Simulation summary

[RPBE//rev-vdW-DF2] Al(C₂H₅)₃I* on γ-TiAl(110) with Al termination (remark: the same calculation in rev-vdW-DF2 missed its lab check): formation energy (against Al(s), CH4(g), HI(g) and H2(g)) = 3.81 eV
[optB88-vdW//rev-vdW-DF2] adsorbed SiHI₂ on the Ru/Si-terminated (110) surface of CsCl-type RuSi (remark: the same calculation in rev-vdW-DF2 missed its lab check): formation energy (against HI(g), SiH4(g) and H2(g)) = -3.44 eV
[r2SCAN] N_O in amorphous In-Ga-Zn-O (In:Ga:Zn = 3:1:1), O site, originally CN = 3 with r(O–In) = 2.03, 2.06, 2.09 Å, EC − EF = 0, w.r.t. ½N₂ and ½O₂ (remark: a learned potential made the glass; not checked against measurements, and a related check on crystals missed; one site in one model): formation energy (charge +1) = 4.86 eV, formation energy (charge -1) = 4.79 eV
[RPBE//rev-vdW-DF2] Mo(CH₃NCH₂)/Mo(321) adsorption system (remark: the same calculation in rev-vdW-DF2 missed its lab check): formation energy (against Mo(s), CH4(g), NH3(g) and H2(g)) = 1.98 eV
[r2SCAN] Cl on O's site in amorphous In-Zn oxide (In:Zn = 1:3), at an O site originally bonded to Zn at 1.95 Å, Zn at 1.98 Å, Zn at 2.01 Å, In at 2.22 Å, Fermi level at the conduction band minimum, against ½Cl2 and ½O2 (remark: a learned potential made the glass; not checked against measurements; one site in one model): formation energy (charge +1) = 1.62 eV
[HSE06] model 2 of the a-SiO₂/a-InGaZnO₄ interface with a nearby oxygen vacancy, distance to interface 2 = 4.4 Å, in a-InGaZnO₄, neighbors 1 × Ga, 1 × In, 1 × Zn, EF − E_VBM(a-InGaZnO₄) = 0, μ from the O₂ molecule (remark: one site in one model; the defect moves or rebonds away from this site; not converged with the cell's size; a lower structure may be missing; not checked against measurements): formation energy (charge +2) = -3.04 eV
[r2SCAN] +2 charge state of a peroxide created by self-trapping of holes in a-In-Ga-O (In-to-Ga ratio of 2 to 1), on atoms within a few Å of an O site at the top of the valence band, originally bonded to In at 2.14 Å, In at 2.19 Å, In at 2.20 Å, In at 2.27 Å, Fermi level at the conduction band minimum, against the perfect film (remark: a learned potential made the glass; not checked against measurements, and a related check on crystals missed; one site in one model): formation energy (charge +2) = 1.94 eV
[HSE06] V_O in amorphous In-Ga-Zn-O (In:Ga:Zn = 1:3:2 at. ratio), mean over 3 sampled sites with 1 In + 2 Ga around O, Fermi level at the conduction band bottom, relative to ½O₂ (remark: a learned potential made the glass; not checked against measurements): formation energy (charge 0) = 3.85 eV
[r2SCAN+rVV10//rev-vdW-DF2] cyclo[C(CHCH₃)CCHCHCH]* on Ru(101̄5) (remark: the same calculation in rev-vdW-DF2 missed its lab check): formation energy (against CH4(g) and H2(g)) = 5.64 eV
[DD-PBE0] interstitial chlorine in amorphous indium gallium zinc oxide (In:Ga:Zn = 4:1:1), at a site where it rests at charge -1 as a chloride ion, with Cl bonded to Zn at 2.31 Å, Zn at 2.52 Å, In at 2.63 Å, Fermi level at the conduction band minimum, against ½Cl2 (remark: a learned potential made the glass; not checked against measurements; one site in one model; includes a lasting rearrangement of the glass): formation energy (charge -1) = -1.23 eV
[RPBE//rev-vdW-DF2] SiCl₂I(ads) on Mo₅Si₃(110) with Si termination (remark: the same calculation in rev-vdW-DF2 missed its lab check): formation energy (against HCl(g), SiH4(g), HI(g) and H2(g)) = -1.76 eV
[HSE06 (relaxed in HSE06)] interstitial fluorine in amorphous indium gallium zinc oxide (In:Ga:Zn = 5:1:3), site occupied as fluoride at defect charge -1, F lying 2.00 Å from one Zn and 2.24 and 2.57 Å from two In cations, electron chemical potential at the CBM, ½F₂ reference state (remark: a learned potential made the glass; not checked against measurements; one site in one model): formation energy (charge -1) = -2.47 eV